Simulation summary

GaN (gallium nitride), Sc–F complex (Sc<sub>Ga</sub>–F<sub>i</sub>), charge 0, spin 1/2, about Cs symmetry, nucleus: Ga with 4 N at 1.95 to 1.96 Å, 2.7 Å from the atom with the most spin
functional: PBEsol on HSE06 geometries
remark: this charge is never the stable one
nuclear quadrupole coupling constant (NQCC) of gallium-69: 3.91 MHz
site spin magnetisation (Voronoi-cell integration): 0.001 electrons